Calculated properties

Q: What does WC give for Ti3Nb in #63?
A: The electronic DOS in a window of about ±0.2 eV centered on the Fermi energy is 1.293 states/eV per atom.

Task: estimate the MS-PBEl result for V6PtZn in #200 (remark: doubtful: the average over energy may be far from the value at the Fermi level itself, and can even change the other way).
Answer: electronic DOS in a window of about ±0.2 eV centered on the Fermi energy 1.129 states/eV per atom